Computed values

- MgVI4 (P2/m, no. 10): PET-OMat-S+D3(BJ) (machine-learned potential) enthalpy of formation -1.05 eV atom⁻¹